## amorphous InGaZnO4 (cooled at 3 K/ps), O atom (bonded to 2 In and 1 Ga; 3.83 Å from the defect) at interstitial H (charge -1; as a hydroxyl; nearest metals Ga at 2.4 Å, In at 2.7 Å, Ga at 2.7 Å, In at 2.9 Å and Ga at 3.2 Å)
LAK on r2SCAN geometries results
remark: such values missed their lab check; a learned potential made the glass; it may ionize in a larger cell; metals trap two of the electrons, and in HSE06 such forms are almost never as stable as charge +1
quadrupole coupling C_Q of ¹⁷O: 4.45 MHz